DFT results

At the HSE06 level, MnMg₃Ba₂Sb₄ in P3m1, no. 156 shows a calculated E_g of 1.23 eV.